DFT results

Compound	Symmetry	System	Functional	Remark	Result
ordered Ga1.5Al0.5O3	Cm	ε = +1.5% along [001], all other strain components zero	GGA-PBEsol	-	reciprocal of the direction-averaged inverse hole effective mass 3.464 m_e
cubic CaTiO3	Pm-3m	-	GGA-PBEsol	-	reciprocal of the direction-averaged inverse hole effective mass 1.134 m_e
Ga2AlAs2Sb	Imm2	-	LDA	-	reciprocal of the direction-averaged inverse hole effective mass 0.095 m_e; isotropic shear modulus μ (Hill approximation) 39.88 GPa; aggregate Young's modulus Y (VRH) 99.74 GPa
AgHg2GaS4	Pmn21	-	r²SCAN	-	reciprocal of the direction-averaged inverse hole effective mass 0.267 m_e
Li6NBr3	I4/m	under uniaxial strain of -3% in the [100] direction	GGA-PBE	doubtful	reciprocal of the direction-averaged inverse hole effective mass 2.324 m_e
YGaN2	P-4m2	+1.5% uniaxial strain along [001], other dimensions held	GGA-PBE	-	reciprocal of the direction-averaged inverse hole effective mass 1.518 m_e; strain-induced change in total energy 1.595 meV atom⁻¹; uniaxial stress (tension positive) 2.409 GPa
SnSiC2	P-4m2	+0.8% uniaxial strain along [100]	GGA-PBE	-	reciprocal of the direction-averaged inverse hole effective mass 0.367 m_e; strain-induced change in total energy 0.742 meV atom⁻¹; uniaxial stress (tension positive) 2.444 GPa
ordered W0.25Mo0.75S2	Imm2	-1% (010) biaxial strain	GFN1-xTB (tight binding)	doubtful: it relaxed to a cell whose proportions differ from the given one's by over 8%	reciprocal of the direction-averaged inverse hole effective mass 1.015 m_e; strain-induced change in total energy 2.223 meV atom⁻¹; average in-plane stress (tensile positive) -2.071 GPa
ordered Mo0.5W0.5S2	C2/m	-1% (100) biaxial strain	GFN1-xTB (tight binding)	doubtful	reciprocal of the direction-averaged inverse hole effective mass 1.150 m_e
Ag2TaNbO6	R3	-	RPBE	doubtful	reciprocal of the direction-averaged inverse hole effective mass 2.057 m_e
TaNbO5	Pm	+0.75% (001) biaxial strain	GGA-PBEsol	doubtful	reciprocal of the direction-averaged inverse hole effective mass 2.166 m_e
Zn2Cd4SeTe5	Pmm2	+1.6% biaxial strain in the (010) plane	LDA	-	reciprocal of the direction-averaged inverse hole effective mass 0.108 m_e